transition-state theory on rev-vdW-DF2//r²SCAN+rVV10 predicts that the reaction MoO2Br* + H2 → MoHO2* + HBr on disordered RuO2 layer on Ru(0001), with 3.8 OH per nm² (a model of ruthenium's native oxide), carrying the product of O-H* + MoO2Br2 → O-MoO2Br* + HBr (1.57 nm² surface unit cell, gas-phase pressure of 10 Pa) (remark: not checked against measurements; its electronic state is in doubt; one patch of a glass that a learned potential made) has an Arrhenius activation energy for reaction from the adsorbed state (250 °C) of 1.32 eV, a log k (base 10, k in s⁻¹) for the surface reaction from the adsorbed state at 250 °C of -2.7, a log10 of the reverse rate constant in s⁻¹ at 250 °C of 9.7, a −kB d ln k_des/d(1/T) of the gaseous product at 250 °C of 0.26 eV, a log10(k_des/s⁻¹) of the gaseous product at 250 °C of 12.6 and a base-10 logarithm of the reactive sticking coefficient, 250 °C of -15.5.
transition-state theory on rev-vdW-DF2//r²SCAN+rVV10 predicts that the reaction [C2H6N]* + WF6 → F* + [C2H6N]WF5 at a full inhibitor layer of bis(dimethylamino)dimethylsilane (bound by SiMe2(NMe2)2 → SiC4H12N* + C2H6N*; 1.3 per nm²) on clean W(110) surface (1.48 nm² surface unit cell, gas-phase pressure of 10 Pa) (remark: not checked against measurements; a lower path may exist; an unconfirmed saddle; other bonds change too; with estimated vibrations) has an Arrhenius activation energy for reaction from the adsorbed state (400 °C) of 0.31 eV, a log k (base 10, k in s⁻¹) for the surface reaction from the adsorbed state at 400 °C of 10.9, a log10 of the reverse rate constant in s⁻¹ at 400 °C of 10.7 and a base-10 logarithm of the reactive sticking coefficient, 400 °C of -3.3.